Calculated properties

r2SCAN+rVV10 gives In single atom + 21.8° 5/7 tilt GB (B-B bonds) in free-standing h-BN monolayer (remark: this method missed its lab check) a binding energy (at its deepest site, against the free atom, positive if bound) of 0.78 eV, an energy relative to the free atom (at the transition state for passing through) of 6.14 eV, an energy relative to bulk In (at its deepest site) of 1.86 eV, an energy relative to bulk In (at the transition state for passing through) of 8.78 eV, an energy relative to an adatom on the pristine sheet (at its deepest site) of -0.46 eV and an energy relative to an adatom on the pristine sheet (at the transition state for passing through) of 6.46 eV.